Computed values

O(2×2)/Ru(0001) surface with hcp-site O at 1/4 ML coverage, F atom (bonded to Ru of the surface; one of 2 alike) of reacted SF6 (split into F3S (with no bond to the surface) and 3 × F (on Ru)), 0.99 nm⁻² coverage; RPBE ΔSCF on r²SCAN+rVV10 geometries (remark: its lab check passed, but had no case like this; other products may be lower); binding energy E_b of the fluorine 1s level with respect to the Fermi energy after calibration to one experimental line: 683.01 eV
F occupying the oxygen site in a-InGaZnO₄, O site, original bond lengths 1.91 Å (Ga) and 2.14, 2.26, 2.33 Å (In); HSE06 hybrid DFT (remark: a learned potential made the glass; not checked against measurements; one site in one model); V_O filling energy per ½F₂ (charge 0 vacant, +1 occupied, ε_F at the CBM, negative if energy is released): -5.02 eV; V_O filling energy per ½F₂ (charge +2 vacant, +1 occupied, ε_F at the CBM, negative if energy is released): -4.83 eV
m-hafnia, V_O–Si_Hf pair, charge -1, spin 1/2, on the O site with 3 Hf at a mean 2.08 Å, about C1 symmetry, nucleus: Hf with 6 O at 2.02 to 2.20 Å, 3.42 Å from the atom with the most spin; r²SCAN on HSE06 geometries; atomic spin population (Voronoi partitioning): 0.036 electrons
the reaction CHCHC* → CHC* + CH* on Si-terminated NiSi2(111); rev-vdW-DF2 (remark: not checked against measurements); surface reaction energy ΔE, each adsorbate in its own cell: 1.53 eV
Si(100)-(2×1):H with one H on each dimer atom, etch step (*Si)2(*SiH)SiH + H2O(g) → (*Si)2(*SiH)Si(OH) + H2(g) (H2O replacing H), 1.18 nm² surface cell; r²SCAN+rVV10; silicon-oxygen distance in the transition-state geometry, for the bond that forms: 1.89 Å; H-H distance at the transition state (a bond that the reaction forms): 1.15 Å; oxygen-hydrogen distance in the transition-state geometry, for the bond that breaks: 1.13 Å; silicon-hydrogen distance in the transition-state geometry, for the bond that breaks: 1.76 Å; lower bound on the imaginary frequency of the transition state: 1144 cm-1
Ga-doped wurtzite Al₀.₇₅Sc₀.₂₅N with Ga on 16.7% of cation sites, fully relaxed Al₂₈Sc₁₂Ga₈N₄₈ supercell, one special quasi-random structure; r2SCAN meta-GGA (remark: the same calculation in r2SCAN+rVV10 missed its lab check); ε_∞ perpendicular to c: 4.96; ε_∞ parallel to c: 5.16
amorphous SiO₂ with 4.1 OH/nm², reaction O-H* + MoOCl4 → O-MoOCl3* + HCl, lateral cell area 1.45 nm², under 10 Pa of gas; transition-state theory on r²SCAN+rVV10 (remark: not checked against measurements; one patch of a glass that a learned potential made; the slab has a lower form); Arrhenius activation energy for desorption of the gaseous product at 250 °C: 0.45 eV; log10 of the frequency factor for desorption of the gaseous product in s⁻¹ at 250 °C: 15.9; decadic logarithm of the rate constant for release of the gaseous product from the surface in s⁻¹ at 250 °C: 11.5
La-doped wurtzite GaN with La on 16.7% of cation sites, (0001) film, +1% epitaxial strain, one Ga₄₀La₈N₄₈ SQS supercell; DFT-LDA (remark: not checked against measurements); longitudinal sound velocity v_33^D: 6.74 km s⁻¹